DFT results

amorphous indium gallium zinc oxide with an atomic ratio of In:Ga:Zn = 3:2:1, Ga atom (bonded to 4 O; 2.36 Å from the defect) at an O vacancy (charge +2; the missing O was bonded to 1 In and 2 Ga; nearest metals In at 2.3 Å, Ga at 2.3 Å, Ga at 2.4 Å, In at 2.9 Å and In at 3.4 Å) by LAK on r²SCAN geometries (remark: such values missed their lab check; a learned potential made the glass; includes a lasting rearrangement of the glass) → C_Q(⁷¹Ga) -26.9 MHz
amorphous indium gallium zinc oxide with an atomic ratio of In:Ga:Zn = 1:3:2, Ga atom (bonded to 4 O; 2.90 Å from the defect) at interstitial H (charge +1; as a hydroxyl; nearest metals Ga at 2.3 Å, Zn at 2.4 Å, Zn at 2.5 Å, Zn at 2.7 Å and Ga at 2.9 Å) by HSE06 on r²SCAN geometries (remark: such values missed their lab check; a learned potential made the glass; includes a lasting rearrangement of the glass; the sign means little, as η is near 1) → C_Q(⁷¹Ga) 19.0 MHz